IrB (P63/mmc, no. 194), neutral interstitial H atom, 32-atom cell by DFT (r2SCAN) => maximum change in position of a host atom 0.053 Å
Sc2Ni3Sn2 (R3m, no. 160), neutral vacancy on the Ni sublattice (8-fold site), 28-atom cell by DFT (r2SCAN) => maximum change in position of a host atom 0.120 Å
Cs2CaCd2O4 (C2/m, no. 12), neutral Cd self-interstitial, 27-atom cell by hybrid DFT (HSE06) => maximum change in position of a host atom 0.524 Å
Sr4AuZn3 (Pmm2), neutral Xe interstitial, 32-atom cell by DFT (r2SCAN) => maximum change in position of a host atom 3.907 Å
TaNb2Mo5 (I4/mmm, no. 139), neutral interstitial H atom, 32-atom cell by DFT (r2SCAN) => maximum change in position of a host atom 0.068 Å
MgTa3Fe8 (Cm), neutral O interstitial, 36-atom cell by DFT (r2SCAN) => maximum change in position of a host atom 0.275 Å
La2Pt4GaAl3 (P-4m2, no. 115), neutral interstitial H atom, 40-atom cell by DFT (r2SCAN) => maximum change in position of a host atom 0.059 Å
TiIrGe (Pnma, no. 62), neutral interstitial C atom, 24-atom cell by DFT (r2SCAN) => maximum change in position of a host atom 0.227 Å
Y2ScGa2 (P4/mbm, no. 127), neutral vacancy on the Ga sublattice, 30-atom cell by DFT (r2SCAN) => maximum change in position of a host atom 0.180 Å
Ta5WMo6 (Immm, no. 71), neutral interstitial O atom, 24-atom cell by DFT (r2SCAN) => maximum change in position of a host atom 0.342 Å
SrNiSi2 (R3m, no. 160), neutral interstitial H atom, 32-atom cell by DFT (r2SCAN) => maximum change in position of a host atom 0.190 Å
Cd5STe4 (Cm), neutral H interstitial, 30-atom cell by DFT (r2SCAN) => maximum change in position of a host atom 0.657 Å
CaFeO3 (Pnma, no. 62), neutral interstitial H atom, 40-atom cell by DFT (r2SCAN) => maximum change in position of a host atom 0.156 Å
Hf4ZrS9Se (P3m1, no. 156), neutral S self-interstitial, 45-atom cell by r²SCAN+D3(BJ) => maximum change in position of a host atom 1.044 Å
PdNi3In6 (P3m1, no. 156), neutral interstitial C atom, 30-atom cell by DFT (r2SCAN) => maximum change in position of a host atom 0.677 Å
IrAl5 (I4/mcm, no. 140), neutral interstitial Kr atom, 24-atom cell by DFT (r2SCAN) => maximum change in position of a host atom 0.840 Å
Y8PtSe3S4 (R-3m, no. 166), neutral interstitial B atom, 32-atom cell by DFT (r2SCAN) => maximum change in position of a host atom 0.297 Å
Cu6BiO8 (Fm-3m, no. 225), neutral Bi self-interstitial, 30-atom cell by DFT (r2SCAN) => maximum change in position of a host atom 0.048 Å
Zr2Sn3S3Se7 (Cm, no. 8), neutral interstitial F atom, 30-atom cell by r²SCAN+D3(BJ) => maximum change in position of a host atom 2.119 Å
Na5GaGe2 (P21/m, no. 11), neutral vacancy on the Ge sublattice (7-fold site), 32-atom cell by DFT (r2SCAN) => maximum change in position of a host atom 0.273 Å
Ta2NbMoCo8 (P3m1, no. 156), neutral interstitial B atom, 36-atom cell by DFT (r2SCAN) => maximum change in position of a host atom 0.538 Å
Mo3Se3I (R-3, no. 148), neutral Mo self-interstitial, 28-atom cell by DFT (r2SCAN) => maximum change in position of a host atom 0.266 Å
RbLiSnF6 (P312, no. 149), neutral interstitial H atom, 27-atom cell by hybrid DFT (HSE06) => maximum change in position of a host atom 1.657 Å
ZrTiCSe (P-6m2, no. 187), neutral interstitial N atom, 32-atom cell by DFT (r2SCAN) => maximum change in position of a host atom 0.240 Å